{"formula": "hafnium dioxide (HfO2)", "sg": "Pca21", "case": "N_{O}-C_{O}, charge state 0, total spin 1/2, O sites with CN = 4 (avg. O–Hf 2.18 Å) and CN = 4 (avg. 2.18 Å), point group ≈ C1", "xc": "HSE06", "remark": "the electron may be partly the host's own", "total net spin on carbon atoms [electrons]": 0.55, "total net spin on hafnium atoms [electrons]": 0.16, "total net spin on nitrogen atoms [electrons]": 0.16, "total net spin on oxygen atoms [electrons]": 0.14}
{"formula": "gas-phase dissociative electron attachment e⁻ + Si(allyl)Cl3 → Si(allyl)Cl2⁻ + Cl", "xc": "r2SCAN-D4//ωB97X-D3(BJ)", "remark": "not checked against measurements", "0 K thermochemical threshold energy [eV]": 2.47}
{"formula": "pristine Rh(111)", "case": "band of the in-plane vibration of H bonded to three Rh (the lower in wavenumber of 2 such; one mode per cell) at the reacting site before the step NMe2* + H* → HNMe2 (earlier: HNMe2 dissociates at a bond to H), 1.0 nm² surface cell", "xc": "rev-vdW-DF2", "remark": "not checked against measurements", "infrared intensity per cell for polarization perpendicular to the surface [km/mol]": 0.0}
{"formula": "single Ti adatom on clean InAs(110)", "xc": "HSE06+D3(BJ)//r2SCAN+rVV10", "remark": "the same calculation in r2SCAN+rVV10 missed its lab check on metal adatoms; the adatom is metastable, as it's lower once it enters or rearranges the surface; it lies within the top layers, so is no ordinary adatom; functionals disagree on its spin", "adsorption energy referenced to the isolated gas-phase atom (negative if bound) [eV]": -3.388}
{"formula": "α-cristobalite SiO2(101) with 4.9 single silanols per nm²", "case": "reaction O-Ni(dmamp)* + H2O → O-Ni(OH)* + Hdmamp (co-reactant's ligand exchange; following O-H* + Ni(dmamp)2 → O-Ni(dmamp)* + Hdmamp; the grafted Ni is bonded to one O and one OH of the surface; dmamp = 1-dimethylamino-2-methyl-2-propoxo), 1.63 nm² cell", "xc": "rev-vdW-DF2//r2SCAN+rVV10", "remark": "not checked against measurements; its electronic state is in doubt; the reference surface isn't in its lowest form; the reference surface relaxed to a lower form", "E_ads before reaction (negative = bound) [eV]": -0.50, "reaction energy from separated reactants to separated products [eV]": 1.62, "best-site reaction energy including product desorption, from separated reactants to separated products (best of the sites found) [eV]": 1.33, "reaction energy to the adsorbed product state, referenced to the separated reactants, before desorption [eV]": -0.25}
{"formula": "Zr/Ag(100) (single adatom)", "xc": "RPBE", "remark": "the same calculation in r2SCAN+rVV10 missed its lab check on metal adatoms", "adsorption energy referenced to the isolated gas-phase atom (negative if bound) [eV]": -2.914}
{"formula": "the reaction AlH(Me-amd)* → AlH* + Me-amd* on Al/Ru-terminated RuAl(110)", "case": "Me-amd: N,N'-dimethylacetamidinate", "xc": "RPBE//rev-vdW-DF2", "remark": "only an estimate, as no saddle converged", "forward barrier Ea,fwd, referenced to the adsorbed reactant [eV]": 1.94}
{"formula": "the reaction Cu(hfac)(cod)(g) + 1/2 CH3CH2OH(g) → Cu(s) + Hhfac(g) + cod(g) + 1/2 CH3CHO(g)", "case": "Hhfac: hexafluoroacetylacetone (enol), cod: 1,5-cyclooctadiene, hfac: hexafluoroacetylacetonate", "xc": "optB88-vdW//rev-vdW-DF2", "remark": "this method missed its lab check, putting depositions too far uphill", "reaction energy (electronic) [eV]": 0.53, "ΔrG at 200 °C, pi = 1 bar for every gas [eV]": -0.41, "ΔrG at 300 °C, pi = 1 bar for every gas [eV]": -0.58, "ΔrG at 400 °C, pi = 1 bar for every gas [eV]": -0.75}
{"formula": "H abstraction from NH3* to give NH2* and H* on Ru(10-15) bearing 1.8 PhEt per nm²", "case": "1.69 nm² cell, PhEt: ethylbenzene", "xc": "rev-vdW-DF2", "remark": "this method missed its lab check on clean surfaces' barriers; the clean surface's cell may differ in width", "ΔETS relative to the clean surface (gas-phase reference for both) [eV]": 0.60}
{"formula": "a-InZnO (In:Zn = 5:1)", "case": "O atom (neighbours In at 2.14 Å (which has 4 O), In at 2.21 Å (6 O), Zn at 2.28 Å (4 O), In at 2.33 Å (5 O)), defect-free quenched model 7 in its rearranged, lower-energy state, convolved with a 1 eV broadening function, energy axis calibrated on the observed ZnO peak", "xc": "r2SCAN with half a core hole", "remark": "such values missed their lab check; a learned potential made the glass", "O K-edge XANES onset energy at σ = 0.25 Mb [eV]": 530.79, "normalized first moment of the O K-edge XAS spectrum over 528–548 eV [eV]": 538.15, "energy position of peak 1 of 3 in the O K-edge X-ray absorption near-edge structure [eV]": 533.5, "O K-edge absorption peak energy (2nd of 3 peaks) [eV]": 536.9, "energy of the 3rd of 3 peaks in the O K-edge XAS spectrum [eV]": 546.3}
{"formula": "β-Si3N4(0001) with 6.0 NH2 and 6.0 NH per nm²", "case": "band of the antisymmetric C-H stretch of CH2 bonded to two C (one mode per cell) at the reacting site after the step N-H* + Ru(EtCp)(dmpd) → N-Ru(EtCp)* + Hdmpd (dmpd = 2,4-dimethylpentadienyl), 1.5 nm² cell", "xc": "PBEsol", "remark": "the product may have lower forms", "mean bond distance of the stretching bonds [angstrom]": 1.107}
{"formula": "gaseous SF2Br", "case": "name: bromodifluorosulfur", "xc": "binary-encounter-Bethe (BEB) theory on G0W0 levels//ωB97X-D3(BJ)", "remark": "not checked against measurements", "electron-impact ionization rate constant (Maxwellian EEDF, Te = 2 eV) [m³/s]": 1.2e-16, "electron-impact ionization rate constant (Maxwellian EEDF, Te = 3 eV) [m³/s]": 1.2e-15, "electron-impact ionization rate constant (Maxwellian EEDF, Te = 5 eV) [m³/s]": 9.4e-15, "electron-impact ionization rate constant (Maxwellian EEDF, Te = 10 eV) [m³/s]": 5.5e-14}